DFT results

Sc2InGaAl2N6 (space group C2) was studied in DFT-PBE, where its calculated band gap Eg equals 1.82 eV.